DFT results

When intermetallic Hf$_3$RhCu$_2$ (P4/mmm) is calculated with mBEEF (remark: doubtful: it includes the strain energy of another functional's geometry), the formation energy is -0.40 eV/atom.
We ran rVV10 on a neutral Se vacancy (next to 1 Sn and 2 Ti) in titanium tin platinum selenide (TiSn$_2$PtSe$_8$) (P2/m) (supercell size: 24 atoms) and found that its density of states within about 0.4 eV of the Fermi level is 0.295 states/eV per atom.
When a neutral Ga-on-In antisite in intermetallic Au$_2$InGa$_2$ (P6$_3$/mmc) (30-atom supercell, elemental reference states) is calculated with r²SCAN, the formation energy is 0.26 eV.
When the (110) surface of FePd2Au (P4/mmm) (3.9 Å film) is calculated with HSE12s, the calculated band gap is 0.00 eV.